First-principles data

BaHoCo4O7 (Cmc21) / HSE06 (remark: 4f levels left out) / theoretical least direct gap 2.16 eV
YbVO3 (P-1, no. 2) / HSE06 / theoretical least direct gap 1.44 eV
YHTe (P-6m2, no. 187) / HSE06 / theoretical least direct gap 2.25 eV / theoretical band gap with spin-orbit coupling 2.12 eV / theoretical least direct gap with spin-orbit coupling 2.12 eV
Tl3LaCl6 (P21/c) / HSE06 / theoretical least direct gap 4.87 eV / theoretical band gap with spin-orbit coupling 4.52 eV / theoretical least direct gap with spin-orbit coupling 4.58 eV
Ba4OI6 (P63mc, no. 186) / HSE06 / theoretical least direct gap 5.01 eV / theoretical band gap with spin-orbit coupling 4.64 eV / theoretical least direct gap with spin-orbit coupling 4.75 eV
johachidolite CaAlB3O7 / r2SCAN / theoretical least direct gap 5.94 eV
Rb3BiCl6 (P21/c) / HSE06 / theoretical least direct gap 5.15 eV / theoretical band gap with spin-orbit coupling 3.93 eV / theoretical least direct gap with spin-orbit coupling 3.97 eV
CdS (P63mc, no. 186) / HSE06 / theoretical least direct gap 2.17 eV / theoretical band gap with spin-orbit coupling 2.16 eV [measured: CdS (cubic, F-43m): band gap 2.5 eV (direct); CdS (zincblende, F-43m): band gap 2.4 eV (300 K, direct)]